At the rMS-RPBEl level, LaCoNiAs$_2$ [I$\bar{4}$m2] (-1% uniaxial strain parallel to [001]) (remark: doubtful: it relaxed to a cell whose proportions differ from the given one's by over 8%) shows a calculated band gap of 0.00 eV. According to r²SCAN, scheelite CaWO$_4$ (+2% strain along the [001] axis, no transverse cell relaxation) has a mean distance to the closest neighbouring atom of 1.903 angstrom, a shortest Ca–neighbor distance in the first coordination shell of 2.473 angstrom and a maximum distance from Ca to its first-shell neighbors of 2.475 angstrom. According to r²SCAN, Au$_4$Si [I$\bar{4}$2m] (-4.5% uniaxial strain parallel to [110]) has a lowest Γ-point phonon frequency excluding acoustic modes (imaginary reported as negative) of 25.55 cm⁻¹. At the DD-r2SCANH level, CuAu-ordered InGaP$_2$ [P$\bar{4}$m2] (-1% uniaxial strain parallel to [001]) shows a calculated band gap of 1.84 eV. Experiment gives InGaP2 (phase not stated) a band gap of 1.83 eV (p-type).